## RbAlPH (space group P6$_3$mc)
HSE03 results
electron effective mass: 0.42 m_e

## HfTi2SiO8 (space group Imm2)
TM results
electron effective mass: 1.65 m_e